Formula & Space group & System & experiment & Method & Result \\
\hline
Ti6Mn3TlCd2 & Cmmm & - & - & r2SCAN & density 7.657 g/cm³; mean distance to the nearest neighbour 2.656 Å; lattice constant a 4.305 Å; lattice constant b 12.93 Å; lattice constant c 6.866 Å; mean distance from the Cd site to its 12 nearest neighbours 2.987 Å \\
Ti3NbC2N2 & Pmm2 & - & - & r2SCAN & density 5.692 g/cm³; mean distance to the nearest neighbour 2.189 Å; lattice constant a 2.743 Å; lattice constant b 2.975 Å; lattice constant c 10.31 Å; mean distance from the Ti site to its 6 nearest neighbours 2.192 Å \\
Al2S3 & P3m1 & - & Al2S3 (hexagonal, P63mc): density 2.37 g/cm³ & r2SCAN+D3(BJ) & density 2.575 g/cm³; mean distance to the nearest neighbour 2.265 Å; lattice constant a 3.550 Å; lattice constant c 8.868 Å; mean distance from the S site to its first shell of neighbours 2.289 Å \\
CaSn2Bi & P4/mmm & - & - & r2SCAN & density 7.171 g/cm³; mean distance to the nearest neighbour 3.338 Å; lattice constant a 4.720 Å; lattice constant c 5.056 Å; mean distance from the Bi site to its 12 nearest neighbours 3.418 Å \\
Al2Ga2P3As & Fmm2 & - & - & HSE06 & density 3.561 g/cm³; mean distance to the nearest neighbour 2.379 Å; lattice constant a 7.813 Å; lattice constant b 7.814 Å; lattice constant c 11.04 Å; mean distance from Al to its 4 nearest neighbours 2.389 Å \\
Heusler NbRu2Ga & - & - & - & PBEsol & density 10.54 g/cm³; mean distance to the nearest neighbour 2.653 Å; lattice constant a 6.127 Å; mean distance from the Ga site to its 8 nearest neighbours 2.653 Å \\
HfTi2NbN4 & P3m1 & - & - & r2SCAN & density 8.501 g/cm³; mean distance to the nearest neighbour 2.167 Å; lattice constant a 2.997 Å; lattice constant c 10.63 Å; mean distance from the Nb site to its 6 nearest neighbours 2.193 Å \\
HfTaSeTe3 & P1 & - & - & r2SCAN+D3(BJ) & density 8.261 g/cm³; mean distance to the nearest neighbour 2.716 Å; mean distance from Ta to its 6 nearest neighbours 2.746 Å \\
Sn2Pb3GeTe6 & P1 & - & - & PBEsol & density 7.465 g/cm³; mean distance to the nearest neighbour 3.039 Å; lattice constant a 7.716 Å; lattice constant b 7.737 Å; lattice constant c 7.740 Å; mean distance from Ge to its 6 nearest neighbours 3.031 Å \\
MgLu2IrO6 & R-3 & - & - & r2SCAN & density 9.436 g/cm³; mean distance to the nearest neighbour 2.043 Å; lattice constant a 5.498 Å; lattice constant c 13.36 Å; mean distance from the Ir site to its 6 nearest neighbours 2.006 Å \\
KRbCdFCl3 & Imm2 & - & - & r2SCAN & density 3.211 g/cm³; mean distance to the nearest neighbour 2.671 Å; lattice constant a 4.411 Å; lattice constant b 5.182 Å; lattice constant c 16.40 Å; mean distance from Rb to its 9 nearest neighbours 3.371 Å \\
full-Heusler TaFe2Al & - & (110) plane strained biaxially by +1.6% & - & r2SCAN & density 10.28 g/cm³; mean distance to the nearest neighbour 2.538 Å; shortest distance from Ta to its first shell of neighbours 2.540 Å; longest distance from Ta to its first shell of neighbours 2.580 Å; strain normal to the (110) plane -0.925 % \\
PdSe2F & C2221 & - & - & r2SCAN & density 6.170 g/cm³; mean distance to the nearest neighbour 2.230 Å; lattice constant a 6.557 Å; lattice constant b 7.822 Å; lattice constant c 5.947 Å; mean distance from the Se site to its first shell of neighbours 2.263 Å \\
RhZr2 & I4/mcm & - & a = 6.494, c = 5.606 Å (CuAl2 type) & PBEsol & density 8.228 g/cm³; mean distance to the nearest neighbour 2.777 Å; lattice constant a 6.452 Å; lattice constant c 5.534 Å; mean distance from the Zr site to its 15 nearest neighbours 3.204 Å \\
CaPd2Sb & R-3m & - & - & r2SCAN & density 7.194 g/cm³; mean distance to the nearest neighbour 2.753 Å; lattice constant a 4.589 Å; lattice constant c 14.22 Å; mean distance from the Ca site to its 14 nearest neighbours 3.320 Å \\
VTiRh6 & P4/mmm & - & - & r2SCAN & density 10.87 g/cm³; mean distance to the nearest neighbour 2.664 Å; lattice constant a 5.369 Å; lattice constant c 3.797 Å; mean distance from the Ti site to its 12 nearest neighbours 2.697 Å \\
Cd3HgSn4Se4 & P3m1 & - & - & PBEsol & density 7.283 g/cm³; mean distance to the nearest neighbour 2.834 Å; lattice constant a 8.022 Å; lattice constant c 5.435 Å; mean distance from Hg to its 6 nearest neighbours 3.005 Å; mean distance from Cd to its 6 nearest neighbours 2.948 Å \\
Co4HfTiSi4 & Cmmm & - & - & r2SCAN & density 7.436 g/cm³; mean distance to the nearest neighbour 2.333 Å; lattice constant a 5.183 Å; lattice constant b 9.549 Å; lattice constant c 5.184 Å; mean distance from the Ti site to its 16 nearest neighbours 2.922 Å \\
barium difluoride & P6_3/mmc & - & BaF2 (CaF2 type, Fm-3m): density 4.893 g/cm³ & r2SCAN & density 5.799 g/cm³; mean distance to the nearest neighbour 2.676 Å; lattice constant a 4.400 Å; lattice constant c 5.989 Å; shortest distance from Ba to another atom 2.540 Å \\
KLiS & P-6m2 & - & - & PBEsol & density 1.925 g/cm³; mean distance to the nearest neighbour 2.688 Å; lattice constant a 4.123 Å; lattice constant c 4.576 Å; mean distance from the S site to its 3 nearest neighbours 2.381 Å \\
NbWSnP & Imm2 & - & - & r2SCAN & density 9.955 g/cm³; mean distance to the nearest neighbour 2.542 Å; lattice constant a 3.375 Å; lattice constant b 3.583 Å; lattice constant c 11.77 Å; mean distance from the Sn site to its 6 nearest neighbours 2.758 Å \\
SrCu2In2 & I4/mmm & - & - & r2SCAN & density 6.697 g/cm³; mean distance to the nearest neighbour 2.747 Å; lattice constant a 4.437 Å; lattice constant c 11.19 Å; mean distance from the Cu site to its 5 nearest neighbours 2.665 Å \\
In3Ga2Al2Sb7 & I-4m2 & - & - & HSE06 & density 5.220 g/cm³; mean distance to the nearest neighbour 2.719 Å; lattice constant a 4.465 Å; lattice constant c 44.37 Å; mean distance from the Sb site to its 4 nearest neighbours 2.739 Å \\
KRbZrClI3Br2 & P1 & - & - & r2SCAN & density 3.784 g/cm³; mean distance to the nearest neighbour 2.838 Å; lattice constant a 7.594 Å; lattice constant b 7.782 Å; lattice constant c 7.890 Å; mean distance from Rb to its 10 nearest neighbours 3.850 Å \\